DFT results

r²SCAN+SOC run on Ca2IrAgC [P4/mmm], neutral Ir vacancy, 30-atom cell finished: density of states within about 0.4 eV of the Fermi energy = 0.348 states/eV per atom
r²SCAN+D3(BJ)-ATM run on Ga3AlP3As [Pmm2, no. 25], neutral Ga on the As site (GaAs) (next to 4 Al), 32-atom cell, from the pure elements finished: defect formation enthalpy ΔH_f = 3.21 eV
WC run on MgZn2S3 [Imm2], (010) surface, 17.4 Å film finished: E_vac − E_CBM = 3.96 eV
PBEsol run on kagome-staircase Ni3V2O8, substitutional Au impurity at the Ni site (Au_Ni) (site 2 of 2), 1 in 6 (remark: doubtful: the moment doesn't fit the electron count, so bands are partly filled on this k-mesh) finished: total magnetic moment per cell = 10.5 μB, maximum local spin moment = 1.505 μB